| Compound | Symmetry | System | Functional | Remark | ΔEf [eV] |
|---|---|---|---|---|---|
| Ge₈S₃Se₅ | P1, no. 1 | neutral Ge monovacancy (site 1 of 6), 32-atom supercell, referenced to the pure elements | r2SCAN+rVV10 | - | 1.5 |
| CuC4N2H4Cl2 | - | neutral C-on-N antisite in a sheet, 26-atom cell, from the pure elements | r²SCAN | - | 0.9 |
| Pd₂CuSn | P4/mmm, no. 123 | neutral Sn monovacancy, 32-atom supercell, referenced to the pure elements | GGA-PBEsol | - | 1.9 |
| Zr₄NiCu | I422, no. 97 | neutral Ni monovacancy, 24-atom supercell, referenced to the pure elements | HSE | doubtful: it includes the strain energy of another functional's geometry | 1.8 |
| Pb₆SnSSe₆ | Cm, no. 8 | neutral Pb monovacancy (site 3 of 6), 42-atom supercell, referenced to the pure elements | HSE | doubtful: it includes the strain energy of another functional's geometry | 2.1 |
| Cs₂AgF₅ | P4/mmm, no. 123 | neutral F monovacancy (5-fold site), 32-atom supercell, referenced to the pure elements | GGA-PBEsol | doubtful | 1.5 |
| TaBSe | R-3m, no. 166 | neutral native Ta interstitial, 24-atom supercell, referenced to the pure elements | optB86b-vdW | doubtful: it includes the strain energy of another functional's geometry | 3.8 |
| potassium iodate | R3, no. 146 | neutral O monovacancy (site 3 of 4), 40-atom supercell, referenced to the pure elements | SevenNet-l3i5 (machine-learned potential) | - | 1.6 |
| Mg₅Pd | P4/mmm, no. 123 | neutral Pd monovacancy, Pd-rich case, periodic cell with 24 atoms | vdW-DF-cx | doubtful: it includes the strain energy of another functional's geometry | 1.7 |
| Mg3Zn4O7 | Imm2 | neutral Zn vacancy (site 1 of 2), 28-atom cell, from the pure elements | MACE-MPA-0 (machine-learned potential) | - | 4.8 |
| Y2Au3Al4Sn | P-4m2 | neutral Al-on-Y antisite, 40-atom cell, from the pure elements | r²SCAN | - | 3.6 |
| Mg₅Y | R32, no. 155 | neutral Y monovacancy, Mg-rich case, periodic cell with 24 atoms | PET-OMAD-S (machine-learned potential) | - | 0.8 |